Computed values

Calculations on ZrHf2S2Se4 [C2/m] with BEEF-vdW yield a hole mass (harmonic mean over directions) of 0.391 m_e.
Calculations on AuMoV₂ [P4/mmm, #123] with r²SCAN yield a volume of 14.8 Å³/atom.